Calculations on rock-salt HfN (+1.6% uniaxial deformation along [111], cell otherwise fixed) with r2SCAN meta-GGA yield a product of resistivity and electron mean free path along the c direction of 6.469 10⁻¹⁶ Ω m², a strain energy of 4.013 meV/atom and a σ (uniaxial, tension positive) of 6.822 GPa.

With r2SCAN meta-GGA, we obtain for tetragonal Au2Ag2Sr (I4/mmm) a product of resistivity and electron mean free path along the c direction of 9.887 10⁻¹⁶ Ω m².